Simulation summary

At the HSE06 on r2SCAN geometries level, an O atom (neighbours Zn at 1.94 Å (which has 3 O), Zn at 1.97 Å (4 O), Zn at 2.04 Å (4 O), In at 2.14 Å (5 O); 2.63 Å from the defect) at interstitial H (charge -1; as H on metal; nearest metals Zn at 1.6 Å, Zn at 1.6 Å, Zn at 2.6 Å, Zn at 2.7 Å and Zn at 2.9 Å) in non-crystalline In-Zn oxide of metal composition In:Zn = 1:5 (remark: such values missed their lab check; a learned potential made the glass; the structure isn't a minimum in HSE06; usually not the lowest form at this charge; includes a lasting rearrangement of the glass) shows a ¹⁷O NMR quadrupolar coupling parameter C_Q of -2.01 MHz and a quadrupolar asymmetry of 0.52.
According to HSE, a magnesium substitutional on aluminum (MgAl) in sapphire (Al2O3) (charge +1, spin 1, about C1 symmetry, nucleus: Al with 6 O at 1.83 to 1.99 Å, 6.6 Å from the atom with the most spin) has a ²⁷Al quadrupolar coupling constant of -2.52 MHz, a η_EFG of 0.49, an integrated spin magnetization in the atom's Voronoi volume of -0.008 electrons, a s-projected spin magnetization within the atom's PAW sphere of -0.003 electrons, a p-orbital spin population in the atom's PAW sphere of -0.005 electrons and a d contribution to the site's PAW-sphere spin magnetisation of -0.002 electrons.